With PET-OMAD-S (machine-learned potential), we obtain for Ba2Y2S5 [Ima2] a formation energy from the elements of -2.07 eV atom⁻¹.
With DSH, we obtain for C8H26Al2N4 [P-1] (at 3 GPa) a theoretical direct band gap of 7.119 eV.
Calculations on Hg2CdTe3 [P-3m1] with DFT-LDA yield a B0 of 63 GPa.
With PET-OMat-S (machine-learned potential), we obtain for CdBe2HgTe4 [I-42m] a formation energy from the elements of -0.29 eV atom⁻¹.
Calculations on YZn2SbO6 [R3] with TASK yield a theoretical bandgap of 3.89 eV.
With SOGGA11-X, we obtain for η-UO3 (+3.6% shear strain between [100] and [010]) a theoretical bandgap of 6.15 eV. Measurements on unstrained UO3 (phase not stated) find a band gap of 2.3 eV.
With hybrid DFT (HSE06), we obtain for CuPO3 [P42/mnm] a theoretical bandgap of 2.40 eV.
With r2SCAN+D3(BJ), we obtain for SbSc3Se6 [P21/m] a volume of 23.6 Å³/atom.